With DFT-PBE, we obtain for Ga2Al3BN6 [P3m1] an a of 3.086 Å, a lattice parameter c of 14.96 Å, a density of 4.243 g cm⁻³ and an average distance from each atom to its closest neighbor of 1.831 Å.

With PET-OMAD-S (machine-learned potential), we obtain for GaAlN2 [P-6m2] an atomic volume of 10 Å3/atom.

Calculations on B3As2Sb [Imm2] with revPBE+D3(BJ) yield an atomic volume of 15 Å3/atom.

Calculations on In3AlSb4 [Cm] (+1% isotropic strain within the (010) plane) with PET-OMat-S+D3(BJ) (machine-learned potential) yield a total energy per atom referenced to zero strain of 1.717 meV atom⁻¹ and an avg. in-plane stress (+ = tension) of 0.797 GPa.

With rev-vdW-DF2, we obtain for WMoO6 [P21/m] (uniaxial strain ∥ [001]: -3%) a calculated energy band gap of 1.2 eV.

With DFT-r2SCAN, we obtain for SiGe5N8 [Pm] an electron effective mass m* of 0.29 m_e.

With r2SCAN+rVV10, we obtain for vanadium diselenide [P-3m1] (remark: doubtful) a mean magnitude of the group velocity on the Fermi surface of 2.550 10⁵ m/s.

With rVV10, we obtain for In3GaSe3S [P3m1] a softest optical mode frequency at q = 0 (negative if unstable) of 15.94 1/cm.

Calculations on HfSnS4 [P2/m] (+3% biaxial strain in (100), no Poisson relaxation) with PBE+D3(BJ) yield a calculated energy band gap of 0.0 eV.

Calculations on TiNbO4 [P-4m2] (on the lattice of ScNbO4) with DFT-PBE yield an average DOS within approximately ±0.2 eV of the Fermi level of 0.641 states/eV per atom, a degree of spin polarisation around E_F of 88.92 % and a maximum local spin moment of 0.484 μ_B.

Calculations on Zn2SeS [P-4m2] (-1% isotropic strain within the (001) plane) with Stillinger-Weber (force field) (remark: without LO-TO splitting) yield a highest optical phonon frequency at Γ of 445 1/cm.

With SevenNet-0 (machine-learned potential), we obtain for NiZnNI [R3m] an atomic volume of 16 Å3/atom.